Computed values

| formula | case | theory | remark | result |
|---|---|---|---|---|
| surface-hydroxylated anatase TiO₂(001) (4.7 OH_t/nm²) | surface O atom (bonded to Mo of the adsorbate; 3.0 Å above the adsorbate-free surface's top heavy atom) beside reacted MoF6 (split into F5MoO (with O from the slab, on Ti) and F (on Ti)), coverage 0.78 per nm² | r2SCAN+rVV10 | the real surface's full reconstruction is left out; other products may be lower | O–Mo bond length to the adsorbate 1.65 Å |
| Mo(110)-(2×1) with 0.5 ML of O in threefold hollow sites | O atom (bonded to Mo, and to 2 Mo of the surface) of intact adsorbed MoO2Cl2, coverage 0.89 per nm² | r2SCAN+rVV10 | partly dissociated, with a bond stretched by over 18% | O–Mo bond length 1.79 Å; shortest adsorbate–surface O–Mo distance 2.17 Å; longest O–Mo bond length to the surface 2.49 Å; z coordinate relative to the highest non-hydrogen atom of the slab without adsorbate 0.8 Å |
| clean (111) surface of aluminum | O atom (in Cl3MoO; bonded to Mo) of the adsorbed product of the step MoOCl4 → MoOCl3* + Cl*, coverage 0.91 per nm² | r2SCAN+rVV10 | the product may have lower forms | O–Mo bond length 1.67 Å; z coordinate relative to the highest non-hydrogen atom of the slab without adsorbate 3.2 Å |
| bare Cu(100) | O atom (in ClMoO2; bonded to Mo, and to 2 Cu of the surface) of reacted MoO2Cl2 (split into ClMoO2 (on Cu) and Cl (on Cu)), coverage 0.99 per nm² | r2SCAN+rVV10 | other products may be lower | O–Mo bond length 1.79 Å; shortest adsorbate–surface O–Cu distance 2.06 Å; longest O–Cu bond length to the surface 2.10 Å; z coordinate relative to the highest non-hydrogen atom of the slab without adsorbate 1.7 Å |
| surface-hydroxylated m-ZrO₂(001) (7.5 OH_br/nm²) | O atom (in ClMoO2; bonded to Mo) of the adsorbed product of the step O-H* + MoO2Cl2 → O-MoO2Cl* + HCl, coverage 0.93 per nm² | r2SCAN+rVV10 | the product may have lower forms | O–Mo bond length 1.69 Å; z coordinate relative to the highest non-hydrogen atom of the slab without adsorbate 2.4 Å |
| am-HfO₂ with a surface OH concentration of 6.7 per nm² | O atom (bonded to Mo, and to Hf of the surface) of intact adsorbed MoO2Cl2, coverage 0.84 per nm² | r2SCAN+rVV10 | one small patch, and a learned potential made the glass | O–Mo bond length 1.75 Å; r(O_ads–Hf_surf) 2.21 Å; z coordinate relative to the highest non-hydrogen atom of the slab without adsorbate -0.9 Å |
| GaN (10-10) face with all top gallium sites singly occupied by NH₂ and all top nitrogen sites singly occupied by hydrogen | O atom (in ClMoO2; bonded to Mo; accepting an H bond from N) of the adsorbed product of the step N-H* + MoO2Cl2 → N-MoO2Cl* + HCl, coverage 1.01 per nm² | r2SCAN+rVV10 | the product may have lower forms | O–Mo bond length 1.73 Å; hydrogen-bond distance to the H of the donor N–H group 1.81 Å; z coordinate relative to the highest non-hydrogen atom of the slab without adsorbate 0.6 Å |
| bare Ir(111) | O atom (in Cl3MoO; bonded to Mo, and to Ir of the surface) of reacted MoOCl4 (split into Cl3MoO (on Ir) and Cl (on Ir)), coverage 0.98 per nm² | r2SCAN+rVV10 | other products may be lower | O–Mo bond length 1.77 Å; r(O_ads–Ir_surf) 2.05 Å; z coordinate relative to the highest non-hydrogen atom of the slab without adsorbate 2.1 Å |